Simulation summary

Task: estimate the r2SCAN+rVV10 result for a surface Ir atom (bonded to 9 Ir, and to Si of the adsorbate; 0.1 Å above the adsorbate-free surface's top heavy atom) beside the adsorbed product of the step SiHMe3 → SiMe3* + H* on adsorbate-free Ir (111) facet (coverage 0.98 per nm²) (remark: the product may have lower forms).
Answer: smallest bonded Ir–Ir distance 2.70 Å, largest bonded Ir–Ir distance 2.78 Å and interatomic distance of the Ir-Si bond (substrate to adsorbate) 2.42 Å